First-principles data

| Formula | Symmetry | Case | Method | Density of states within about 0.4 eV of the Fermi level [states/eV per atom] |
|---|---|---|---|---|
| monoclinic W3TaSi8 | C2/m, #12 | H(i)^0, 36-atom host supercell | WC | 0.187 |